Crystal	Space group	Functional	Result
tantalum disilicide	Cmcm	r²SCAN+SOC	D(E) averaged from about 0.2 eV below to about 0.2 eV above E$_{F}$ 0.366 states/eV per atom
Gd3CuAg2O6	C2/m	DFT-HSE06	Hill-averaged shear modulus G$_{H}$ 32.13 GPa; Hill-averaged Young's modulus 87.96 GPa; highest zone-center phonon frequency of the computed cell 618.0 1/cm; largest local spin magnetic moment μ$_{spin}$ 6.930 μ_B; GdCuO$_{2}$–GdAgO$_{2}$ mixing energy (R$\bar{3}$m endmembers as reference) 11.73 meV/atom; VRH Poisson's ratio 0.369
ZnGeSb	P$\bar{3}$m1	DFT-HSE06	D(E) averaged from about 0.2 eV below to about 0.2 eV above E$_{F}$ 0.141 states/eV per atom; elastic tensor component C$_{11}$ 103.0 GPa; elastic tensor component C$_{12}$ 53.37 GPa; elastic tensor component C$_{13}$ 2.47 GPa; elastic tensor component C$_{33}$ 31.21 GPa; elastic tensor component C$_{44}$ -19.61 GPa
Sc$_{4}$In$_{3}$N$_{7}$	R3m	PET-OMat-S (machine-learned potential)	bulk modulus B 179 GPa